ScBN$_{2}$ (space group No. 123), under 6 GPa pressure by GGA-PBE → softest optical mode frequency at q = 0 (negative if unstable) -746.9 cm⁻¹
chalcopyrite CuGaSe2 (space group I-42d), at 3 GPa by PET-OMat-S (machine-learned potential) → softest optical mode frequency at q = 0 (negative if unstable) 53.48 cm⁻¹
Hf$_{3}$ZrTi$_{2}$N$_{6}$ (space group No. 2) by GGA-PBEsol (remark: doubtful: it relaxed to a cell whose proportions differ from the given one's by over 8%) → softest optical mode frequency at q = 0 (negative if unstable) 119.3 cm⁻¹
Ti3GeO8 (space group Cmmm), on the lattice of Sn3GeO8 by GGA-PBEsol → softest optical mode frequency at q = 0 (negative if unstable) -264.5 cm⁻¹
Lu₂YAlO₆ (space group R32) by MACE-MPA-0 (machine-learned potential) → softest optical mode frequency at q = 0 (negative if unstable) -169.0 cm⁻¹
ThNi$_{2}$Ge$_{2}$ (space group No. 139), -0.75% biaxial strain parallel to (001) by GGA-PBEsol → softest optical mode frequency at q = 0 (negative if unstable) 52.51 cm⁻¹
ordered GaSe$_{0.5}$S$_{0.5}$, isolated sheet by MACE-MPA-0 (machine-learned potential) → softest optical mode frequency at q = 0 (negative if unstable) 65.19 cm⁻¹
alpha-germanium monotelluride (space group No. 160), -0.8% biaxial strain parallel to (11$\bar{2}$0) by CHGNet 0.3.0 (machine-learned potential) → softest optical mode frequency at q = 0 (negative if unstable) 44.72 cm⁻¹